Computed values

compound & space group & case & method & result \\
\hline
BaSrF$_2$I$_2$ & Imma & neutral antisite Ba on the Sr sublattice (BaSr), supercell of 24 atoms & rSCAN & calculated max. energy gap near E$_F$ 4.711 eV; calculated occupied-unoccupied gap 4.711 eV \\
SnGe$_2$STe$_2$ & Cm & - & r2SCAN & volume per atom 28 Å3/atom \\